DFT results

a collision-limit estimate on ωB97M-V//PBE0-D3(BJ) run on the gas-phase reaction Ru(triaz)3 → Ru(triaz)2 + triaz, triaz: 1,3-diisopropyltriazenido (remark: not checked against measurements) finished: upper bound on log10(k∞/s⁻¹) at 200 °C = -11.2, upper bound on log10(k∞/s⁻¹) at 300 °C = -5.2, upper bound on log10(k∞/s⁻¹) at 400 °C = -1.0
a collision-limit estimate on ωB97M-V//PBE0-D3(BJ) run on gas-phase reaction SnMe3(OSiMe3) → SnMe3 + OSiMe3 (remark: not checked against measurements) finished: upper bound on log10(k∞/s⁻¹) at 200 °C = -27.3, upper bound on log10(k∞/s⁻¹) at 300 °C = -19.1, upper bound on log10(k∞/s⁻¹) at 400 °C = -13.4
a collision-limit estimate on r2SCAN-D4//PBE0-D3(BJ) run on gas-phase reaction InBr3(py) → InBr3 + pyridine, py: pyridine (remark: not checked against measurements) finished: upper bound on log10(k∞/s⁻¹) at 200 °C = 4.1, upper bound on log10(k∞/s⁻¹) at 300 °C = 6.6, upper bound on log10(k∞/s⁻¹) at 400 °C = 8.3
a collision-limit estimate on ωB97M(2)//PBE0-D3(BJ) run on gas-phase reaction SCl2 → SCl + Cl (remark: not checked against measurements) finished: upper bound on log10(k∞/s⁻¹) at 200 °C = -11.5, upper bound on log10(k∞/s⁻¹) at 300 °C = -6.7, upper bound on log10(k∞/s⁻¹) at 400 °C = -3.3
a collision-limit estimate on CCSD(T)//PBE0-D3(BJ) run on gas-phase reaction InCl3(CO) → InCl3 + CO (remark: not checked against measurements; at the collision or kT/h limit) finished: upper bound on log10(k∞/s⁻¹) at 200 °C = 13.0
a collision-limit estimate on r2SCAN-D4//PBE0-D3(BJ) run on gas-phase reaction NbF5(SMe2) → NbF5 + Me2S (remark: not checked against measurements) finished: upper bound on log10(k∞/s⁻¹) at 200 °C = 8.3, upper bound on log10(k∞/s⁻¹) at 300 °C = 10.0, upper bound on log10(k∞/s⁻¹) at 400 °C = 11.1
a collision-limit estimate on CCSD(T)//PBE0-D3(BJ) run on gas-phase reaction TiCl(OMe)3 → TiCl(OMe)2 + OMe (remark: not checked against measurements) finished: upper bound on log10(k∞/s⁻¹) at 200 °C = -24.5, upper bound on log10(k∞/s⁻¹) at 300 °C = -16.8, upper bound on log10(k∞/s⁻¹) at 400 °C = -11.3
a collision-limit estimate on r2SCAN-D4//PBE0-D3(BJ) run on the gas-phase reaction [CaMe2]2 → 2 CaMe2 (remark: not checked against measurements) finished: upper bound on log10(k∞/s⁻¹) at 200 °C = -6.2, upper bound on log10(k∞/s⁻¹) at 300 °C = -1.9, upper bound on log10(k∞/s⁻¹) at 400 °C = 1.1